MgSe$_2$ (C2/c) | PBEsol | average of the 8 shortest interatomic distances from the Mg site 3.036 Å